Q: What does r2SCAN+U and HSE06 give for Sr3LaMn2W2O12 (P1) (remark: signs depend on the cell's orientation)?
A: The piezoelectric strain coefficient (d31) is -0.9 pC/N, the piezoelectric strain coefficient (d32) is 1.1 pC/N, the piezoelectric strain coefficient (d33) is -0.2 pC/N, the piezoelectric strain coefficient (d34) is -2.1 pC/N, the piezoelectric strain coefficient (d35) is 1.2 pC/N and the piezoelectric strain coefficient (d36) is -1.0 pC/N.

Task: estimate the r²SCAN result for Sr3Ta6Si4O26 (P-62m) (remark: signs depend on the cell's orientation).
Answer: piezoelectric strain coefficient (d11) -6.4 pC/N

Q: What does r²SCAN give for SrGaAsO (P63mc) (remark: signs depend on the cell's orientation)?
A: The piezoelectric strain coefficient (d15) is 12.7 pC/N, the piezoelectric strain coefficient (d31) is 1.9 pC/N and the piezoelectric strain coefficient (d33) is -0.8 pC/N.

Q: What does r²SCAN give for potassium neodymium tetraphosphate (P21) (remark: signs depend on the cell's orientation)?
A: The piezoelectric strain coefficient (d14) is 3.8 pC/N, the piezoelectric strain coefficient (d16) is -0.7 pC/N, the piezoelectric strain coefficient (d21) is 1.9 pC/N, the piezoelectric strain coefficient (d22) is 4.4 pC/N, the piezoelectric strain coefficient (d23) is -2.4 pC/N and the piezoelectric strain coefficient (d25) is 3.8 pC/N.

Task: estimate the r2SCAN+U and HSE06 result for CrTiSbO6 (P42nm) (remark: signs depend on the cell's orientation).
Answer: piezoelectric strain coefficient (d15) -4.1 pC/N, piezoelectric strain coefficient (d31) -1.5 pC/N and piezoelectric strain coefficient (d33) 1.3 pC/N

Task: estimate the r²SCAN result for TlV3O6(SeO3)2 (P63) (remark: signs depend on the cell's orientation).
Answer: piezoelectric strain coefficient (d14) 4.9 pC/N, piezoelectric strain coefficient (d15) -3.0 pC/N, piezoelectric strain coefficient (d31) -0.6 pC/N and piezoelectric strain coefficient (d33) -6.7 pC/N

Q: What does r2SCAN+rVV10 and r2SCAN give for ZnGaAlTe2Se2 (P1) (remark: signs depend on the cell's orientation)?
A: The piezoelectric strain coefficient (d31) is 0.2 pC/N, the piezoelectric strain coefficient (d32) is -0.3 pC/N, the piezoelectric strain coefficient (d33) is 0.1 pC/N, the piezoelectric strain coefficient (d34) is 0.3 pC/N, the piezoelectric strain coefficient (d35) is 0.6 pC/N and the piezoelectric strain coefficient (d36) is -2.3 pC/N.

Q: What does r2SCAN+U and HSE06 give for FeV(P2O7)2 (P1) (remark: signs depend on the cell's orientation)?
A: The piezoelectric strain coefficient (d11) is -1.4 pC/N, the piezoelectric strain coefficient (d12) is 3.1 pC/N, the piezoelectric strain coefficient (d13) is -2.3 pC/N, the piezoelectric strain coefficient (d14) is -1.2 pC/N, the piezoelectric strain coefficient (d15) is 4.6 pC/N and the piezoelectric strain coefficient (d16) is 6.4 pC/N.

Q: What does r²SCAN give for LaVN3 (P1) (remark: signs depend on the cell's orientation)?
A: The piezoelectric strain coefficient (d31) is -2.8 pC/N, the piezoelectric strain coefficient (d32) is 1.0 pC/N, the piezoelectric strain coefficient (d33) is -10.9 pC/N, the piezoelectric strain coefficient (d34) is 19.1 pC/N, the piezoelectric strain coefficient (d35) is 10.5 pC/N and the piezoelectric strain coefficient (d36) is -4.9 pC/N.

Task: estimate the r2SCAN+rVV10 and r2SCAN result for ordered CdTe0.875Se0.125 (F-43m) (remark: signs depend on the cell's orientation).
Answer: piezoelectric strain coefficient (d14) -5.1 pC/N

Q: What does r²SCAN give for TlBe2(BO3)F2 (R32) (remark: signs depend on the cell's orientation)?
A: The piezoelectric strain coefficient (d11) is -0.3 pC/N and the piezoelectric strain coefficient (d14) is -0.3 pC/N.

Task: estimate the PBEsol+U result for MgNb3O8 (Cm) (remark: signs depend on the cell's orientation).
Answer: piezoelectric strain coefficient (d31) 1.0 pC/N, piezoelectric strain coefficient (d32) -1.3 pC/N, piezoelectric strain coefficient (d33) -0.6 pC/N and piezoelectric strain coefficient (d35) -3.0 pC/N

Q: What does r²SCAN give for LiNbO3-type lithium tantalate (remark: signs depend on the cell's orientation)?
A: The piezoelectric strain coefficient (d15) is 29.1 pC/N, the piezoelectric strain coefficient (d22) is 10.0 pC/N, the piezoelectric strain coefficient (d31) is -1.9 pC/N and the piezoelectric strain coefficient (d33) is 7.0 pC/N.
As measured, it has a piezoelectric coefficient d15 of 26 pC/N (trigonal 3m, single crystal), a piezoelectric coefficient d31 of -3 pC/N (corundum, single crystal, 298 K) and a piezoelectric coefficient d33 of 9.2 pC/N (trigonal, single crystal, 298 K).

Q: What does r2SCAN+rVV10 and r2SCAN give for Ba2ZnP2 (Cmc21) (remark: signs depend on the cell's orientation)?
A: The piezoelectric strain coefficient (d15) is -1.8 pC/N, the piezoelectric strain coefficient (d24) is -21.8 pC/N, the piezoelectric strain coefficient (d31) is 0.2 pC/N, the piezoelectric strain coefficient (d32) is -25.3 pC/N and the piezoelectric strain coefficient (d33) is 23.8 pC/N.

Q: What does r2SCAN+rVV10 and r2SCAN give for CaAs2S4 (P1) (remark: signs depend on the cell's orientation)?
A: The piezoelectric strain coefficient (d21) is -1.9 pC/N, the piezoelectric strain coefficient (d22) is 3.4 pC/N, the piezoelectric strain coefficient (d23) is 0.8 pC/N, the piezoelectric strain coefficient (d24) is 7.6 pC/N, the piezoelectric strain coefficient (d25) is -0.4 pC/N and the piezoelectric strain coefficient (d26) is 0.0 pC/N.

Task: estimate the r²SCAN result for BaS3O9 (P21) (remark: signs depend on the cell's orientation).
Answer: piezoelectric strain coefficient (d34) 12.4 pC/N and piezoelectric strain coefficient (d36) -6.8 pC/N

Task: estimate the r²SCAN result for AgZn2GaO4 (I-42m) (remark: signs depend on the cell's orientation).
Answer: piezoelectric strain coefficient (d14) -18.0 pC/N and piezoelectric strain coefficient (d36) -13.6 pC/N

Q: What does r2SCAN+rVV10 and r2SCAN give for ZnGa2Te3Se (P1) (remark: signs depend on the cell's orientation)?
A: The piezoelectric strain coefficient (d21) is -0.7 pC/N, the piezoelectric strain coefficient (d22) is 1.2 pC/N, the piezoelectric strain coefficient (d23) is -0.3 pC/N, the piezoelectric strain coefficient (d24) is 0.2 pC/N, the piezoelectric strain coefficient (d25) is -1.2 pC/N and the piezoelectric strain coefficient (d26) is -0.4 pC/N.

Q: What does r²SCAN give for Ca2AlRhO5 (Cmc21) (remark: signs depend on the cell's orientation)?
A: The piezoelectric strain coefficient (d15) is 12.1 pC/N, the piezoelectric strain coefficient (d24) is 1.4 pC/N, the piezoelectric strain coefficient (d31) is -0.3 pC/N, the piezoelectric strain coefficient (d32) is -5.2 pC/N and the piezoelectric strain coefficient (d33) is 17.8 pC/N.

Q: What does r2SCAN+U and HSE06 give for CaLaFeSnO6 (Pc) (remark: signs depend on the cell's orientation)?
A: The piezoelectric strain coefficient (d31) is -0.3 pC/N, the piezoelectric strain coefficient (d32) is 0.2 pC/N, the piezoelectric strain coefficient (d33) is 0.2 pC/N and the piezoelectric strain coefficient (d35) is 1.9 pC/N.

Task: estimate the r²SCAN result for Ca2Ga2O5 (Ima2) (remark: signs depend on the cell's orientation).
Answer: piezoelectric strain coefficient (d15) -4.7 pC/N, piezoelectric strain coefficient (d24) -0.4 pC/N, piezoelectric strain coefficient (d31) -5.9 pC/N, piezoelectric strain coefficient (d32) -0.1 pC/N and piezoelectric strain coefficient (d33) 6.1 pC/N

Task: estimate the r²SCAN result for Nd3TaO7 (C2221) (remark: signs depend on the cell's orientation).
Answer: piezoelectric strain coefficient (d14) -1.8 pC/N, piezoelectric strain coefficient (d25) 0.5 pC/N and piezoelectric strain coefficient (d36) -3.3 pC/N

Task: estimate the r²SCAN result for CsTi3O(PO4)(P2O7)2 (Cm) (remark: signs depend on the cell's orientation).
Answer: piezoelectric strain coefficient (d31) -0.1 pC/N, piezoelectric strain coefficient (d32) 0.2 pC/N, piezoelectric strain coefficient (d33) -0.3 pC/N and piezoelectric strain coefficient (d35) -3.5 pC/N

Task: estimate the r²SCAN result for Hf3O3N2 (Cmc21) (remark: signs depend on the cell's orientation).
Answer: piezoelectric strain coefficient (d15) -2.6 pC/N, piezoelectric strain coefficient (d24) -1.2 pC/N, piezoelectric strain coefficient (d31) -0.5 pC/N, piezoelectric strain coefficient (d32) 0.8 pC/N and piezoelectric strain coefficient (d33) -2.9 pC/N

Task: estimate the r2SCAN+rVV10 and r2SCAN result for Zn3Te2Se (Cc) (remark: signs depend on the cell's orientation).
Answer: piezoelectric strain coefficient (d11) -0.4 pC/N, piezoelectric strain coefficient (d12) 0.4 pC/N, piezoelectric strain coefficient (d13) 0.0 pC/N, piezoelectric strain coefficient (d15) -0.7 pC/N, piezoelectric strain coefficient (d24) -0.3 pC/N and piezoelectric strain coefficient (d26) 0.8 pC/N

Q: What does r²SCAN give for AgZnAsO4 (I-4) (remark: signs depend on the cell's orientation)?
A: The piezoelectric strain coefficient (d14) is -16.6 pC/N, the piezoelectric strain coefficient (d15) is -14.4 pC/N, the piezoelectric strain coefficient (d31) is -30.8 pC/N and the piezoelectric strain coefficient (d36) is -15.9 pC/N.

Task: estimate the r²SCAN result for YCuSnS3 (Ama2) (remark: signs depend on the cell's orientation).
Answer: piezoelectric strain coefficient (d15) -16.5 pC/N, piezoelectric strain coefficient (d24) -13.6 pC/N, piezoelectric strain coefficient (d31) -2.3 pC/N, piezoelectric strain coefficient (d32) 0.0 pC/N and piezoelectric strain coefficient (d33) -12.3 pC/N

Task: estimate the r2SCAN+rVV10 and r2SCAN result for epsilon-gallium telluride (remark: signs depend on the cell's orientation).
Answer: piezoelectric strain coefficient (d22) 1.9 pC/N

Q: What does r2SCAN+rVV10 and r2SCAN give for ordered In0.5Ga0.5As0.5P0.5 (R3m) (remark: signs depend on the cell's orientation)?
A: The piezoelectric strain coefficient (d15) is 0.9 pC/N, the piezoelectric strain coefficient (d22) is 1.6 pC/N, the piezoelectric strain coefficient (d31) is 0.7 pC/N and the piezoelectric strain coefficient (d33) is -1.3 pC/N.

Task: estimate the r²SCAN result for KSmP2S6 (P21) (remark: signs depend on the cell's orientation).
Answer: piezoelectric strain coefficient (d14) -3.4 pC/N, piezoelectric strain coefficient (d16) 4.9 pC/N, piezoelectric strain coefficient (d21) 3.2 pC/N, piezoelectric strain coefficient (d22) -1.2 pC/N, piezoelectric strain coefficient (d23) 2.8 pC/N and piezoelectric strain coefficient (d25) -9.4 pC/N

Task: estimate the r²SCAN result for ordered Hg0.5Zn0.5S (P-4m2) (remark: signs depend on the cell's orientation).
Answer: piezoelectric strain coefficient (d15) -21.7 pC/N and piezoelectric strain coefficient (d31) -4.2 pC/N

Q: What does r²SCAN give for ordered Mg0.5Zn0.5S (P-4m2) (remark: signs depend on the cell's orientation)?
A: The piezoelectric strain coefficient (d15) is -6.9 pC/N and the piezoelectric strain coefficient (d31) is -2.4 pC/N.